First-principles data

Task: estimate the r²SCAN result for a Ga atom (neighbours O at 1.82, 1.87, 1.88 and 1.89 Å; nearest metal Zn at 3.10 Å; 2.37 Å from the defect) at interstitial H (charge +1; as a hydroxyl; nearest metals Ga at 2.4 Å, Zn at 2.5 Å, Ga at 2.7 Å, Ga at 3.4 Å and Zn at 3.5 Å) in a-InGaZnO4 (low density, 5.24 g/cc) (remark: such values missed their lab check; a learned potential made the glass).
Answer: gallium-71 quadrupolar coupling C_Q 11.6 MHz and EFG tensor asymmetry 0.73

Q: What does LAK on r²SCAN geometries give for a Ga atom (bonded to 4 O; 3.82 Å from the defect) at interstitial H (charge -1; as a hydroxyl; nearest metals Ga at 2.4 Å, Ga at 2.4 Å, Ga at 2.8 Å, Ga at 3.0 Å and Ga at 3.3 Å) in amorphous Ga2O3 (remark: such values missed their lab check; a learned potential made the glass; metals trap two of the electrons, and in HSE06 such forms are almost never as stable as charge +1; includes a lasting rearrangement of the glass)?
A: The gallium-71 quadrupolar coupling C_Q is -21.0 MHz.